Computed values

compound	symmetry	case	theory	integrated spin density summed over all C sites [electrons]	integrated spin density summed over all S sites [electrons]	integrated spin density summed over all Si sites [electrons]	integrated spin density summed over all V sites [electrons]
4H-SiC	P63mc	complex of a vanadium-for-Si substitution and a S-for-C substitution, 4H polytype, charge +1, spin 1, on the quasi-cubic site of C and the quasi-cubic site of Si, about C3v symmetry	r²SCAN on HSE06 geometries	0.09	0.04	0.16	1.71